Simulation summary

Compound & Space group & System & expt. & Method & Computed VBM–CBM gap [eV] \\
\hline
CaRhO & P4_2/mmc, No. 131 & on the lattice of CaRhN & - & DFT-PBEsol & 0.00 \\
Mg2HgZnS4 & R3m & - & - & DFT-PBEsol & 1.02 \\
Pt6InAl & P4/mmm & - & - & r²SCAN-L & 0.00 \\
VGeO4 & I41md & - & - & DFT-HSE06 & 2.77 \\
BeCu2GeS4 & I-4, No. 82 & - & - & ωB97X & 7.10 \\
Ti3Pd5 & P4/mmm & at 15 GPa & - & DFT-HSE06 & 0.00 \\
BaLiBi & P6_3/mmc, No. 194 & +5.4% shear strain between [0001] and [1-100] & - & sX-LDA & 0.66 \\
Zr4Pd3Au & Pm, No. 6 & - & - & AM05 & 0.00 \\
Sc2IrNi2Pt & C2/c, No. 15 & +1.12% shear strain between [001] and [010] & - & DFT-HSE06 & 0.00 \\
Pb2GeSe4 & P2_1/m, No. 11 & - & Pb2GeSe4 (α, monoclinic): band gap = 1.42 eV & LC-ωPBE & 5.63 \\
Ta3Mn8Hg & P3m1 & - & - & rev-vdW-DF2 & 0.00 \\
Nb3Te2 & I4/mmm, No. 139 & +1.5% uniaxial strain along [110], other dimensions held & - & r²SCAN+D3(BJ) & 0.00 \\
ScO3 & Cmcm & - & - & DFT-r2SCAN & 0.00 \\
EuCo4As3 & P4/mmm, No. 123 & on the lattice of EuCo4P3 & - & DFT-HSE06 & 0.00 \\
PS2 & C2/m, No. 12 & - & - & r²SCAN+D3(BJ) & 0.87 \\
Ba2SrGaO & P4/mmm, No. 123 & - & - & BLYP & 0.00 \\
Nb4VC3 & P6_3/mmc, No. 194 & - & - & DFT-PBEsol & 0.00 \\
C4H9NO2Te & P-1, No. 2 & - & - & GW (G₀W₀@PBEsol) & 4.75 \\
ordered ZrTaSi0.25Ge0.75 & Pm, No. 6 & - & - & vdW-DF2 & 0.00 \\
LiMgBN2 & I-4m2, No. 119 & - & - & TASK & 4.72 \\
moissanite-6H (SiC) & - & +3.6% shear strain between [11-20] and [1-100] & unstrained SiC (6H, P63mc): band gap = 3.03 eV (0 K, indirect) & DFT (LDA) & 1.64 \\
Zr2WSi2 & P4/mbm & +2.4% biaxial strain in the (001) plane & - & DFT-PBEsol & 0.00 \\
ordered PbAl0.5Ga0.5SnH & P3m1, No. 156 & - & - & DFT-HSE06 & 0.00 \\
Sc3AuIn2 & P4/mmm, No. 123 & - & - & DFT-HSE06 & 0.00 \\